{"compound": "monoclinic scandium rhodium silicide (Sc3Rh2Si4)", "space_group": "C2/m", "method": "DFT-r2SCAN", "Bader partial charge averaged over Sc sites [e]": 1.57, "Bader partial charge averaged over Rh sites [e]": -1.38, "Bader partial charge averaged over Si sites [e]": -0.49}
{"compound": "monoclinic MnAu2Zn2 intermetallic", "space_group": "C2/m", "method": "DFT-r2SCAN", "total DOS at the Fermi energy calculated with SOC [per eV per atom]": 0.23}